Calculated properties

PBEsol on HSE06 geometries run on Si-I, interstitial vanadium, charge +2, spin 3/2, about Td symmetry, nucleus: Si with 4 Si at 2.34 to 2.42 Å and 1 V at 2.48 Å, 2.48 Å from the atom with the most spin, mean of 4 alike (remark: the isotropic part lacks core polarization) finished: ²⁹Si a_iso = 6.47 MHz, axial component b of the ²⁹Si hyperfine tensor (A∥ = a + 2b) = 0.05 MHz